DFT results

## O-doped AlAs (F-43m, 6.8×10²⁰ cm⁻³, 3.12% of As sites substituted), periodically repeated neutral impurity with 3m point symmetry, at the pure host's r2SCAN lattice constants, SOC not included
LAK on r²SCAN geometries results
remark: not checked against measurements
magnetic moment per dopant: 1 μB
magnetic moment on O: 0.06 μB
magnetic moment on O's neighbors: 0.18 μB